Computed values

Crystal & Space group & Case & Functional & Mean distance to the closest neighbouring atom [Å] & Film thickness t from the outermost nuclear positions [Å] & Smallest interatomic separation [Å] \\
\hline
Pt4Sr2Si3 (100) surface & I-4m2 & 4.1 Å film & r2SCAN meta-GGA & 2.494 & 3.327 & 2.316 \\
Bi2SbTe & R-3m & (10-10) surface, 5.3 Å film & GGA-PBEsol & 2.908 & 3.260 & 2.850 \\
MnMoV2 (110) surface & F-43m & 8.3 Å film & r2SCAN meta-GGA & 2.466 & 6.310 & 2.369 \\
SnCs2Cl2I2 (100) surface & I4/mmm & 8.3 Å film & HSE06 hybrid DFT & 3.135 & 5.659 & 2.707 \\